Computed values

crystal & space group & system & theory & remark & result & experimental value \\
\hline
monoclinic ZrWSe$_4$ & No. 10 & - & r2SCAN+rVV10 & - & mean distance from the Zr site to its 6 nearest neighbours 2.661 Å & - \\
hexagonal TaWN$_2$ & No. 187 & - & PET-OMat-S (machine-learned potential) & without LO-TO splitting & highest zone-center phonon 509 cm-1 & - \\
Ti2Pt3S3Se7 & P3m1 & at 2 GPa & HSE06+D3(BJ) & - & calculated band gap 0.0 eV & - \\
tetragonal GeI$_4$ & No. 121 & - & N12-SX & - & calculated smallest direct gap 2.791 eV & - \\
orthorhombic Mn$_3$FeCo$_2$Ni$_6$ & No. 25 & - & DFT-PBEsol & - & magnetic moment 1.3 μB/atom & - \\
ZnSnSb2 & I-42d & - & HSEsol+SOC & - & calculated band gap 0.3 eV & band gap = 0.4 eV (chalcopyrite) \\
tetragonal Hg$_2$PbSiP$_4$ & No. 82 & - & DFT-PBEsol & - & volume 24 Å³/atom & - \\
Zr3NbAl2C2 & P-6m2 & - & MS0 & doubtful: it includes the strain energy of another functional's geometry & formation energy -0.7 eV/atom & - \\